First-principles data

RPBE on r²SCAN+rVV10 geometries run on single Au atom on free-standing ML 1H-MoS2 with one empty S column (remark: not checked against measurements) finished: energy barrier for passing through the monolayer from the landing site = 3.73 eV
RPBE on r²SCAN+rVV10 geometries run on one Rh atom on free-standing monolayer 1T-HfS2 with two S vacancies, one in each face and as close as they can be (remark: not checked against measurements; leaving the opening costs more) finished: energy barrier for passing through the monolayer from the landing site = 1.62 eV
r²SCAN+rVV10 on rev-vdW-DF2 geometries run on single Rh atom on freestanding 1H-NbS2 monolayer with one S vacancy in the top S layer (remark: not checked against measurements; a trap on the path costs more to leave; from below, a trap on the path costs more to leave; noisy, as this method makes the sheet falsely magnetic) finished: activation energy for passing through the sheet from above, starting from the landing site = 1.64 eV, activation energy for passing through the sheet from below, starting from the landing site = 1.51 eV
RPBE on r²SCAN+rVV10 geometries run on one Zn atom on a free-standing pristine ZrS2 monolayer with the octahedral 1T structure (remark: not checked against measurements) finished: energy barrier for passing through the monolayer from the landing site = 2.54 eV